Calculated properties

monoclinic Cu2 Ni1 O4 Sn1 (space group P2/m), point defect V_Ni⁰, 32-atom supercell, referenced to the pure elements by DFT (PBEsol) -> E_f 0.74 eV